{"compound": "CsBrF₂", "space_group": "#166", "method": "SOGGA", "enthalpy of formation [eV per atom]": -1.8}